First-principles data

crystal	symmetry	system	theory	lattice thermal conductivity (a) [W/(m K)]	lattice thermal conductivity (b) [W/(m K)]	lattice thermal conductivity (c) [W/(m K)]
Pr2O2Te	I4/mmm	at 600 K	DFT-r2SCAN	4.3	4.3	1.6
Sr3P6O6N8	P-3	at 300 kelvin	DFT-r2SCAN	3.7	3.7	2.3